Computed values

| compound | space group | case | functional | remark | result |
|---|---|---|---|---|---|
| GaN | - | defect pair of a Sn atom occupying a Ga lattice site and a vacant Ga site, most stable configuration on the diffusion path | HSE06 hybrid DFT | a rival form or path lies close; not checked against measurements | lowest diagonal component of the elastic dipole tensor in its principal axes, for charge state -2 and a Fermi level at the valence band edge (positive if it swells the crystal) 10.0 eV; middle principal elastic dipole moment at charge -2, Fermi level at VBM (sign convention: positive expands the crystal) 11.2 eV; largest principal value of the elastic dipole tensor in charge state -2 with the Fermi level at the VBM (positive for lattice expansion) 13.7 eV |
| quartz (SiO$_{2}$) | No. 154 | K at an interstitial site, ground-state configuration in each charge state | r2SCAN meta-GGA | depends on the cell's size; not checked against measurements | lowest diagonal component of the elastic dipole tensor in its principal axes, for charge state +1 and a Fermi level at the valence band edge (positive if it swells the crystal) 5.0 eV; middle principal elastic dipole moment at charge +1, Fermi level at VBM (sign convention: positive expands the crystal) 5.3 eV; largest principal value of the elastic dipole tensor in charge state +1 with the Fermi level at the VBM (positive for lattice expansion) 12.0 eV |